Simulation summary

formula; space group; system; functional; result
YMgHg2; Fm-3m; -; r2SCAN meta-GGA; "interband ε2 (3 eV) 11; interband ε2 (5 eV) 4.2"
La4CoZn3; P4/mmm; -; r2SCAN meta-GGA; "electrons per atom (filled shells, La 5d) 2.6; band centre from the Fermi level (filled shells, La 5d) -1.62 eV; electrons per atom (filled shells, La 4f) 0.2; band centre from the Fermi level (filled shells, La 4f) -0.98 eV; electrons per atom (filled shells, Co 3d) 7.7; band centre from the Fermi level (filled shells, Co 3d) -1.91 eV"
Au₅Pd₆Nb; Cmmm, No. 65; -; r2SCAN meta-GGA; "field gradient Vzz (Nb) 1.50 ×10²¹ V/m²; field gradient's asymmetry (Nb) 0.69; quadrupole coupling size (Nb) 11.6 MHz; highest NQR line (Nb) 1.86 MHz"
IrCa₂K₃O₆; C2/m, No. 12; -; r2SCAN meta-GGA; cohesive energy with spin-orbit coupling 4.50 eV/atom
RuCa₆N₅; Cmcm, No. 63; 99Ru Mössbauer parameters; r2SCAN meta-GGA; "isomer shift against Ru metal (Ru) 0.28 mm/s; quadrupole coupling (Ru) 0.81 mm/s; field gradient Vzz (Ru) 10.5 ×10²¹ V/m²; field gradient's asymmetry (Ru) 0.47"
CrCsGe₂Cl₈; P-3, No. 147; -; r2SCAN+U+rVV10; "electron density of states mass 4.8 m_e; effective density of conduction states at 300 K 2.6e+20 per cm³; distance to the next conduction band of its spin 0.06 eV; distance to the conduction bottom of the other spin 0.96 eV; hole mass 3.4 m_e; hole density of states mass 3.7 m_e"
BiSnAu₂Ba; I-4m2, No. 119; -; r2SCAN+rVV10; "interband ε2 (0.5 eV) 96; interband ε2 (0.75 eV) 56; interband ε2 (1 eV) 30; interband ε2 (1.25 eV) 19; interband ε2 (1.5 eV) 15; interband ε2 (2 eV) 7.7"
Al₂CaBr₈; C2/c, No. 15; -; r2SCAN+rVV10; volume 32.3 Å³/atom